First-principles data

1. aqueous cleavage of the Si-O bond of Si(CH2Cl)(OH)2-OSiH3 (a cluster model of a low-k film or a silane's monolayer) by HF with H3O⁺, microsolvated by 3 additional H2O, c(preassociated etchant) = 1 mol/L, associative path: LC-ωPBE-D3(BJ)/SMD//B3LYP-D4 (remark: this method missed its lab check) Gibbs free energy barrier at 25 °C (largest rise from the reactants or any preceding minimum) 73.7 kJ/mol, log10(k_Eyring/s⁻¹) per bond at 25 °C with 1 mol/L pre-associated etchant -0.1
2. decomposition of surface-bound CH2NH to surface-bound CH2N and hydrogen adatom on Mo(111): rev-vdW-DF2 (remark: not checked against measurements) reaction energy with each species adsorbed separately -0.34 eV
3. CH3C* → CH2C* + H* on the Si-terminated NiSi2(111) surface: harmonic transition-state theory on r²SCAN+rVV10//rev-vdW-DF2 (remark: the same calculation in rev-vdW-DF2 missed its lab check on barriers) base-10 logarithm of the forward reaction rate constant in s⁻¹ at 200 °C 4.2, base-10 logarithm of the forward reaction rate constant in s⁻¹ at 300 °C 5.7, base-10 logarithm of the forward reaction rate constant in s⁻¹ at 400 °C 6.8, log₁₀(k_−1/s⁻¹), reverse step, per site with θ = 1 for each reacting adsorbate, T = 300 °C 3.8
4. gas-phase formation of TiH(CH3)Cl2 and SiH3SiH2Cl from Ti(CH3)Cl3 and Si2H6 via ligand exchange: r²SCAN-D4//ωB97X-D3(BJ) (remark: not checked against measurements) ΔH_rxn at 298 K 117.0 kJ/mol